Simulation summary

formula, case, method, remark, bond distance R_O–O [Å], "highest defect-mode frequency in the harmonic, fixed-host approximation [cm^-1]", mean Bader charge on those oxygen atoms [e]
defect of charge +2 consisting of holes self-trapped as a peroxide in a loosely packed amorphous InGaZnO4 network of density 4.75 g/cm³, "charge +2, as a peroxide ion, with O bonded to Zn at 1.94 Å, In at 2.20 Å, and O bonded to In at 2.08 Å, In at 2.25 Å", DFT (r2SCAN), a learned potential made the glass; the holes would rather be in the valence band, 1.484, 869, -0.69